Computed values

formula	space group	case	theory	result
rhombohedral MgO$_{6}$Sc$_{2}$Sn	R3	under an applied pressure of 8 GPa	DFT (r2SCAN)	lattice parameter a 5.233 Å; lattice constant c 13.93 Å; mass per unit volume 4.962 g/cm³; average nearest-neighbor distance 2.021 Å; shortest center-to-vertex distance in the O coordination polyhedron 2.014 Å; longest center-to-vertex distance in the O coordination polyhedron 2.191 Å
PbSn2S2Se	Cmc21	-	hybrid DFT (HSE06)	lattice parameter a 17.95 Å; lattice constant b 6.174 Å; lattice constant c 6.076 Å; mass per unit volume 5.797 g/cm³; average nearest-neighbor distance 2.725 Å